DFT results

DFT-PBE run on Zr3Si3N8 (P-6), +1.6% biaxial strain in the (0001) plane finished: out-of-plane strain normal to (0001) = -0.882 %
DFT-PBEsol run on V2HfTa2C5 (Immm), +1.6% biaxial strain in the (010) plane, other dimensions held (remark: doubtful: the k-mesh, or the interpolation on it, may be too coarse) finished: density of states within about 0.2 eV of the Fermi energy = 0.384 states/eV per atom
PBE+D3(BJ) run on rock-salt cadmium monosulfide finished: formation energy = -0.63 eV atom⁻¹ [experiment: CdS (greenockite, P63mc): formation enthalpy = -161.9 kJ/mol (298.15 K)]
PBEsol+D3 run on Si2GeO6 (C222, orthorhombic), -2% uniaxial strain along [100] finished: effective mass of electrons = 1.58 m_0